Computed values

crystal	system	functional	remark	result
In-Ga-Zn oxide (amorphous, 1:1:4 metal atomic ratio)	Zn atom (bonded to 4 O; 2.33 Å from the defect) at an O vacancy with one H 3.6 Å away (charge -1; as H on metal; the missing O was bonded to 2 In and 2 Zn; the metals nearest to the vacant site are In at 1.8 Å, In at 2.1 Å, Zn at 2.3 Å, Zn at 2.4 Å and In at 3.5 Å)	LAK on r2SCAN geometries	such values missed their lab check; a learned potential made the glass; it may ionize in a larger cell; metals trap two of the electrons, and in HSE06 such forms are almost never as stable as charge +1	QCC C_Q for Zn-67 50.2 MHz
amorphous In-Zn mixed oxide with a molar In-to-Zn ratio of 1:5	Zn atom (bonded to 4 O at 1.93 to 2.01 Å) (the higher in coupling of 2 such), quenched structure 4, no defects	HSE06 on r2SCAN geometries	such values missed their lab check; a learned potential made the glass	QCC C_Q for Zn-67 5.3 MHz
amorphous Ga-Zn oxide (Ga:Zn = 1:2)	Zn atom (bonded to 4 O at 1.84 to 2.17 Å), defect-free, quenched sample 3	r²SCAN	such values missed their lab check; a learned potential made the glass	QCC C_Q for Zn-67 -28.3 MHz; asymmetry parameter η of the electric field gradient tensor 0.87
amorphous In-Zn mixed oxide with a molar In-to-Zn ratio of 1:2	Zn atom (bonded to 4 O at 2.03 to 2.06 Å), quenched structure 7, no defects	HSE06 on r2SCAN geometries	such values missed their lab check; a learned potential made the glass	QCC C_Q for Zn-67 31.1 MHz
amorphous In-Ga-Zn oxide (In:Ga:Zn = 5:1:6)	Zn atom (neighbours O at 1.90, 1.97, 1.99 and 2.09 Å; nearest metal Ga at 2.93 Å; 3.14 Å from the defect) at interstitial H (charge +1; as a hydroxyl; nearest metals Zn at 2.4 Å, Ga at 2.6 Å, Zn at 2.6 Å, Zn at 2.7 Å and In at 2.8 Å)	r²SCAN	such values missed their lab check; a learned potential made the glass	QCC C_Q for Zn-67 34.2 MHz; asymmetry parameter η of the electric field gradient tensor 0.61
amorphous In-Zn mixed oxide with a molar In-to-Zn ratio of 2:1	Zn atom (with a share of the trapped electrons; neighbours O at 1.89, 1.90 and 2.01 Å; nearest metal In at 2.73 Å; 2.32 Å from the defect) at interstitial H (charge -1; as a hydroxyl; nearest metals Zn at 2.3 Å, Zn at 2.4 Å, Zn at 2.7 Å, In at 2.7 Å and In at 3.0 Å)	HSE06 on r2SCAN geometries	such values missed their lab check; a learned potential made the glass; it may ionize in a larger cell; metals trap two of the electrons, and in HSE06 such forms are almost never as stable as charge +1	QCC C_Q for Zn-67 -31.7 MHz; asymmetry parameter η of the electric field gradient tensor 0.70
In-Ga-Zn oxide (amorphous, 1:3:6 metal atomic ratio)	Zn atom (bonded to 4 O at 1.90 to 2.07 Å), quenched structure 8, no defects	r²SCAN	such values missed their lab check; a learned potential made the glass	QCC C_Q for Zn-67 -25.9 MHz; asymmetry parameter η of the electric field gradient tensor 0.59
In-Ga-Zn oxide (amorphous, 1:1:2 metal atomic ratio)	Zn atom (bonded to 4 O; to 5 O without the defect; 2.43 Å from the defect) at an O vacancy (charge +2; the missing O was bonded to 1 Ga and 3 Zn; nearest metals Zn at 1.7 Å, Zn at 2.4 Å, Ga at 2.4 Å, Zn at 3.0 Å and Ga at 3.3 Å)	LAK on r2SCAN geometries	such values missed their lab check; a learned potential made the glass; includes a lasting rearrangement of the glass	QCC C_Q for Zn-67 -21.3 MHz